| Crystal | Symmetry | Functional | Magnetic moment [Bohr magnetons per atom] |
|---|---|---|---|
| Ti₂NbSi₂ | P4/mbm, tetragonal | DFT-PBEsol | 0.00 |
| K₃InP₂ | Ibam, orthorhombic | DFT-HSE06 | 0.00 |